bare W(110) versus amorphous HfO2 with 6.7 OH per nm², initial uptake of tetrakis(dimethylamido)hafnium after the inhibitor (dimethylamino)trimethylsilane (100 Pa; a layer with a one-molecule gap in each cell wherever it stays), precursor at 10 Pa by transition-state theory on rev-vdW-DF2//r2SCAN+rVV10 (no better than guessing on published processes) (remark: this method missed its lab check on sticking probabilities; first steps on ideal surfaces, not a film's selectivity; one patch of a glass that a learned potential made; this approach missed its lab check on selectivity; uptake on HfO2 is rough; uptake on W(110) may be too high) => log10 of the W(110)/HfO2 uptake rate ratio at 150 °C 3.1, log10 of the W(110)/HfO2 uptake rate ratio at 250 °C 4.3